formula; system; method; Hf-N Wiberg bond order (bond to the leaving group); intrinsic atomic orbital charge on the central Hf [e]; intrinsic atomic orbital charge on the leaving N [e]
the second transition state in the aqueous cleavage of the Hf-N bond of HfF3-NHHf(OH)3 (a cluster model of the oxidised surface of a nitride of Hf) by H2O2 (keeping its O-O bond); "3 further explicit waters, etchant at 1 mol/L, a path on which the metal first binds the new group; at this point: H transfer"; ωB97M-V/SMD//B3LYP-D4; 0.43; 1.85; -0.98